Simulation summary

According to PBEsol on HSE06 geometries, C on O's site next to Y on Zr's site in monoclinic ZrO2 (P21/c) (charge +2, spin 1/2, on the O site with 3 Zr at a mean 2.09 Å, about C1 symmetry, nucleus: Zr with 6 O at 2.04 to 2.32 Å and 1 C at 2.54 Å, 2.54 Å from the atom with the most spin) (remark: the sign means little, as η is near 1) has a quadrupole interaction constant eQV_zz/h for zirconium-91 of 38.8 MHz. At the r2SCAN on HSE06 geometries level, F_O–Y_Hf in ordered Hf0.5Zr0.5O2 (Pc) (polar orthorhombic phase, Hf and Zr in alternate (001) planes, charge -1, spin 1/2, on the O site with 1 Hf and 2 Zr at a mean 2.11 Å, about C1 symmetry, nucleus: Zr with 6 O at 2.11 to 2.39 Å and 1 F at 2.18 Å, with the most spin) (remark: not checked against measurements; this charge is never the stable one) shows a quadrupole interaction constant eQV_zz/h for zirconium-91 of 21.2 MHz. According to DD-PBE0 on HSE06 geometries, W_Hf–Zr_Hf in monoclinic HfO2 (P21/c) (charge +1, spin 1/2, about C1 symmetry, nucleus: Zr with 7 O at 2.04 to 2.29 Å, part of the defect, 3.45 Å from the atom with the most spin) (remark: not checked against measurements) has a quadrupole interaction constant eQV_zz/h for zirconium-91 of -29.2 MHz. According to hybrid DFT (HSE06), a H_i center in ZrSiO4 (I41/amd) (charge 0, spin 1/2, about C1 symmetry, nucleus: Zr with 8 O at 2.16 to 2.34 Å and 1 H at 2.53 Å, with the most spin) (remark: not checked against measurements; this charge is never the stable one) has a quadrupole interaction constant eQV_zz/h for zirconium-91 of -52.0 MHz and a η of 0.47.